DFT results

| Crystal | Space group | Case | Theory | Remark | Electron affinity (EA) [eV] |
|---|---|---|---|---|---|
| HBiSe2O6 | Cc, No. 9 | isolated sheet, 2 ML | DFT-LDA | doubtful | 2.76 |
| HgZnSeTe | Pmn21, No. 31 | (110) facet, 7.7-Å-thick slab | N12-SX | doubtful: this k-mesh is coarse for a metal | 3.74 |